Formula, Space group, System, Method, Remark, Result
C, Fd-3m, "Al on C's site at the Lomer edge dislocation, Burgers vector 1/2⟨110⟩, line along ⟨110⟩, glide plane (001), core structure: 5/7 ring, one defect per 10.1 Å of line", DFT-r2SCAN, the crystal between the cell's cores is strongly sheared, "distance between Al and its closest neighboring atom at the core, charge -1 1.86 Å; Löwdin atomic charge of Al at the dislocation core (defect charge state -1) 0.94 e; lowest-energy site to core center distance (q = -1) 1.4 Å; excess Voronoi volume of its most stable site in the clean dislocation core, for charge state -1 29.4 %"
InP, #216, "substitutional Al on the In site at the P-core 30° Shockley partial, Burgers vector 1/6⟨112⟩, line along ⟨110⟩, glide plane (111), core structure: glide set, with its core atoms paired along the line, one defect per 16.7 Å of line", DFT-r2SCAN, -, "distance between aluminum and its closest atom in the bulk, charge 0 2.40 Å; Löwdin charge of Al in the bulk, charge state 0 0.41 e; bulk defect relaxation volume (q = 0) -12.1 Å^3"
Ag, #225, "Al solute substituting for Ag at the edge dislocation with Burgers vector 1/2⟨110⟩, slip vector 1/2⟨110⟩ on (111), line sense along ⟨112⟩, one defect per 9.9 Å of dislocation length", DFT-PBEsol, -, nearest-neighbor distance of Al at the dislocation core 2.67 Å; Loewdin partial charge of the aluminum atom at the dislocation core -1.12 e; lowest-energy site to core center distance 5.5 Å; excess Voronoi volume of its most stable site in the clean dislocation core -2.0 %